Calculated properties

formula & space group & case & method & remark & result \\
\hline
W2Pt4NiSi5 & Pm & - & LDA & - & N(E) within ~0.4 eV of E_F 0.443 states/eV per atom \\
monoclinic CoGe & C2/m & (110) surface, 10.6 Å film & GGA-PBEsol & - & surface energy σ 1.8 J m⁻² \\
WSTe & P63mc & atomically thin sheet, 1 ML & vdW-DF-cx & doubtful & ionization potential 4.5 eV \\
SnSiGe2S4Se4 & Pm & point defect Vac_S (q = 0) (next to 2 Ge and 1 Sn), 24-atom supercell, referenced to the pure elements & r2SCAN+D3(BJ) & - & formation enthalpy 1.3 eV \\
WMoN2 (100) & Imm2 & 8.5 Å thick layer & LDA & - & work function φ 4.7 eV \\
Nb2W2Mo & Cm & point defect Zr_Nb (8-fold site), Zr doping level: 25% & r²SCAN & - & N(E) within ~0.4 eV of E_F 0.672 states/eV per atom \\
W2MoGeSi5 & Cm & - & GGA-PBEsol & - & N(E) within ~0.2 eV of E_F 0.097 states/eV per atom \\
chalcopyrite MgSnAs2 (110) & - & 8.7 Å thick layer & HSE06@PBE & - & calculated minimum direct band gap 1.650 eV \\
La6TiVO12 & P-62m & - & WC & - & volume 20 Å3/atom \\
MgZn3S4 & P3m1 & neutral Zn vacancy (site 1 of 3), 32-atom cell & revPBE & doubtful: the moment doesn't fit the electron count, so bands are partly filled on this k-mesh & total spin magnetic moment of the cell 1.58 Bohr magnetons; largest local spin magnetic moment μ_spin 0.330 Bohr magnetons \\
MoP2 (100) & C2/m & 14.9 Å thick layer & GGA-PBE & - & surface energy σ 1.5 J m⁻² \\
Ti3SiO8 & C222 & - & PET-MAD-S 1.6 (machine-learned potential) & - & volume 11 Å3/atom \\
Ga2TeSe & P63mc & point defect Vac_Se (q = 0), 32-atom supercell, referenced to the pure elements & r2SCAN+D3(BJ) & - & formation enthalpy 3.5 eV \\
GaAlS3 (001) & C2/m & 6.9 Å thick layer & HSE06@PBE & - & calculated energy band gap 2.9 eV \\
HfTiH2 & Pm & - & GGA-PBE & - & ΔE_f -0.4 eV/atom \\
K4Ag2AsP & Amm2 & - & rSCAN & doubtful: it includes the strain energy of another functional's geometry & energy relative to the composition-weighted average of K2AgAs and K2AgP in their Cmcm forms 0.801 meV/atom \\